First-principles data

Ti4Mn3Ga [#123]; r2SCAN; lightness (L*): 79; CIELAB a*: -1; CIELAB yellow-blue coordinate b*: 0.00; C* value in CIELAB color space: 1
CsDyCdTe3 [#63]; r2SCAN+rVV10; electron band mass: 0.54 m_0
C14H12CaN2O10 [P-1]; r2SCAN+rVV10; E_hull: 357 meV/atom; crystal binding energy relative to isolated atoms: 5.06 eV/atom; ρ: 1.64 g/cm3
Sr3ZnPdO6 [#167]; r2SCAN; mean atoms-in-molecules (AIM) basin volume for Sr: 15.9 Å3; mean atoms-in-molecules (AIM) basin volume for Zn: 10.6 Å3; mean atoms-in-molecules (AIM) basin volume for Pd: 10.4 Å3; mean atoms-in-molecules (AIM) basin volume for O: 13.2 Å3
Ba5Zr2N6 [#2]; r2SCAN; cell volume per atom: 21.8 A^3/atom
CaSO4·2H2O [#15]; GW (G₀W₀@r2SCAN); theoretical Eg: 9.66 eV
Sc2CoSi3 [#8]; r2SCAN; width of the hyperbolic region: 0.00 eV; average interband ε₂ between 800 and 2500 nm: 40
Rh3Zn5 [#65]; r2SCAN; lightness (L*): 80; CIELAB a*: -2; CIELAB yellow-blue coordinate b*: 6; C* value in CIELAB color space: 6
trichloroethane (C2H3Cl3) [#14]; r2SCAN+rVV10; average QTAIM charge of C: 0.19 e; average QTAIM charge of H: 0.12 e; average QTAIM charge of Cl: -0.25 e
Zr6O [#162]; r2SCAN; 4d orbital population per Zr atom (occupied states): 3.0; occupied Zr 4d band center relative to the Fermi level: -1.45 eV; 2p orbital population per O atom (occupied states): 4.8; occupied O 2p band center relative to the Fermi level: -6.94 eV
YV2Ru2 [#139]; r2SCAN; electronic DOS at the Fermi energy: 0.72 per eV per atom
CsSb2S4 [#2]; r2SCAN+rVV10 shifted to the HSE06 gap; RI at 589 nm (vibration direction 19° from a): 2.70; index of refraction at 589 nm along a principal axis tilted 18° from b: 3.14; refractive index (589 nm, 29° from c): 3.23
V3Au2 [#139]; r2SCAN; distance between nearest vanadium atoms: 2.59 Å; V–Au nearest-neighbor distance: 2.72 Å
Na2Tl(CO3)(PO4) [#11]; r2SCAN; average QTAIM charge of Na: 0.90 e; average QTAIM charge of Tl: 1.73 e; average QTAIM charge of C: 2.35 e; average QTAIM charge of P: 3.86 e; average QTAIM charge of O: -1.39 e
CuAl2-type iron digermanide; r2SCAN; 3d-projected local density of states at the Fermi level per eV per iron atom: 0.23; 4s-projected local density of states at the Fermi level per eV per germanium atom: 0.032; 4p-projected local density of states at the Fermi level per eV per germanium atom: 0.069
ScHf3N4 [#221]; r2SCAN; optical absorption per unit volume of a small spherical particle in water between 400 and 700 nm: 66 μm²/μm³; optical absorption per unit volume of a small spherical particle in water between 700 and 1350 nm: 0.72 μm²/μm³
HfNb4Ir5 [#123]; r2SCAN; ε2 at 0.5 eV excluding the intraband (Drude) term: 44; ε2 at 0.75 eV excluding the intraband (Drude) term: 27; ε2 at 1 eV excluding the intraband (Drude) term: 13; ε2 at 1.25 eV excluding the intraband (Drude) term: 6.8; ε2 at 1.5 eV excluding the intraband (Drude) term: 7.8; ε2 at 2 eV excluding the intraband (Drude) term: 23
Ba2Sr3Ca4 [C2/m]; r2SCAN; elastic tensor component C11: 16.6 GPa; elastic tensor component C12: 11.5 GPa; elastic tensor component C13: 10.7 GPa; elastic tensor component C22: 14.1 GPa; elastic tensor component C23: 11.9 GPa; elastic tensor component C33: 14.9 GPa
C12H12N4S2 [#14]; r2SCAN+rVV10; E_form: 0.04 eV/atom
Na2Ca4ZrNbSi4O17F [P21]; r2SCAN; non-SOC r2SCAN band gap: 4.53 eV
YNiRu2B [#123]; r2SCAN; d ln μ/d ln V of the magnetic moment μ: 5.36; bulk modulus (K): 189 GPa
B2 YIn [Pm-3m]; r2SCAN; 4d-projected local density of states at the Fermi level per eV per yttrium atom: 0.63; 5s-projected local density of states at the Fermi level per eV per indium atom: 0.054; 5p-projected local density of states at the Fermi level per eV per indium atom: 0.17
BaTiPt [#129]; r2SCAN; electric field gradient (EFG) Vzz at barium nuclei: -2.54 ×10²¹ V/m²; barium electric field gradient (EFG) asymmetry parameter: 0.00; magnitude of the Ba quadrupole coupling constant: 14.5 MHz; highest pure quadrupole resonance frequency of barium: 7.24 MHz; electric field gradient (EFG) Vzz at titanium nuclei: 3.10 ×10²¹ V/m²; titanium electric field gradient (EFG) asymmetry parameter: 0.00
La2RuPt3Ge4 [#115], recoil-free γ-ray resonance absorption by ruthenium-99; r2SCAN; isomeric shift of ruthenium referred to Ru metal: -0.53 mm/s; Ru Mössbauer quadrupole coupling constant e²qQ: -0.35 mm/s; electric field gradient (EFG) Vzz at ruthenium nuclei: -4.46 ×10²¹ V/m²; ruthenium electric field gradient (EFG) asymmetry parameter: 0.00